Calculations on Al4AgCuCo4 (Pm, no. 6) with EAM (force field) (remark: doubtful: it relaxed to a cell whose proportions differ from the given one's by over 8%) yield a bulk modulus B0 of 110 GPa. Calculations on CsGeO6I (P312, no. 149) with GGA-PBEsol yield a bulk modulus B0 of 58 GPa. With PET-MAD-S 1.6+D3(BJ) (machine-learned potential), we obtain for AlGaTe3 (Cc, no. 9) a bulk modulus B0 of 29 GPa. With GGA-PBEsol, we obtain for K3MgCdBiO6 (C2) a bulk modulus B0 of 84 GPa. With PET-MAD-S 1.6 (machine-learned potential), we obtain for In5IrZr (P4/mmm, no. 123) a bulk modulus B0 of 79 GPa. With GGA-PBEsol, we obtain for MgLuPO (R-3m, no. 166) a bulk modulus B0 of 95 GPa. Calculations on GaGd3O (P-4m2, no. 115) with SevenNet-l3i5 (machine-learned potential) yield a bulk modulus B0 of 80 GPa. With MACE-MPA-0+D3(BJ) (machine-learned potential), we obtain for Te3Se5O18 (R3, no. 146) a bulk modulus B0 of 44 GPa. Calculations on CaYAsS (R3m) with PET-OMat-S (machine-learned potential) yield a bulk modulus B0 of 60 GPa. With HSE06, we obtain for chalcopyrite ZnGeN2 a bulk modulus B0 of 188 GPa. Calculations on Sn2ZnHgSb4 (I-4, no. 82) with PET-OMat-S (machine-learned potential) yield a bulk modulus B0 of 36 GPa. Calculations on CuRhMg4 (P4/mmm, no. 123) with SevenNet-l3i5 (machine-learned potential) yield a bulk modulus B0 of 64 GPa. With GGA-PBEsol, we obtain for MnZn3O4 (P-43m) a bulk modulus B0 of 140 GPa. Calculations on MoNiSi2 (Cm) with MACE-MPA-0 (machine-learned potential) yield a bulk modulus B0 of 169 GPa. Calculations on Zn2CdMgO4 (R3m, no. 160) with GGA-PBEsol yield a bulk modulus B0 of 124 GPa. With PET-OMat-S (machine-learned potential), we obtain for MnFe2Co3Si6 (C2/m) a bulk modulus B0 of 218 GPa.